Computed values

DFT-PBEsol predicts that a (0 0 1)-oriented surface of LaNiGe₂ (lanthanum nickel germanide) in Pnma (film 15.7 angstroms in thickness) has a work function of 3.8 eV.
DFT-r2SCAN gives substitutional Sn on the Ga site in perovskite YGaO₃ in Pnma (substituted fraction x = 1/8) a substitution energy of 3.6 eV.
DFT-HSE06 predicts that Pt substituting for Rh in SrRh2O6 in P-31m (1 in 6) has a density of states within about 0.4 eV of the Fermi level of 0.133 states/eV per atom, a spin polarisation near the Fermi level of -99.99 %, a net spin moment of the cell of 11 μB and a largest spin moment on one atom of 0.968 μB.
r²SCAN+SOC predicts that SnGe₃ (tin germanide) in R3̄ has a density of states within about 0.2 eV of the Fermi level of 0.191 states/eV per atom.
DFT-r2SCAN predicts that the (010) surface of Sr2Ag2In in C2/c (9.1 Å film) (remark: doubtful: it includes the strain energy of another functional's geometry) has a surface energy of 0.7 J/m2.
DFT (LDA) gives substitutional Nb on the Mo site in W₂MoSe₂Te₄ in P6̄m2 (substituted fraction x = 1/4) (remark: doubtful) a net spin moment of the cell of 0.481 μB and a largest spin moment on one atom of 0.070 μB.
TM gives a (110)-oriented film of K₂CuO₂ (potassium copper oxide) (thickness ≈ 11 Å, indices referred to the ordered cell, Hg substituted for the outermost Cu) a magnetic moment of 0.1 μB/atom.
DFT-PBEsol gives a (1 0 0)-oriented surface of Sn₂Te₅ (tin telluride) in C2/m (film 5.8 angstroms in thickness) an ionization potential of 4.5 eV.